Simulation summary

ωB97M-V//r2SCAN+rVV10 predicts that the reaction [CO2]H* + RuO4 → [CO2]ORuO2(OH)* at a full inhibitor layer of HCOOH (bound by HCOOH + OH* → CHO2* + H2O; 1.4 per nm²), less one molecule per cell, on methyl-functionalized amorphous SiO2 (model of SiOCH) with 2.8 Si-CH3/nm² and 1.4 OH/nm² (1.45 nm² surface unit cell) (remark: not checked against measurements; one patch of a glass that a learned potential made; the slab may have a lower form) has an ETS − E(separated reactants) of 0.64 eV, an activation energy Ea referenced to the adsorbed state of 1.20 eV and a ΔE_rxn (separated reactants → adsorbed products) of -3.20 eV.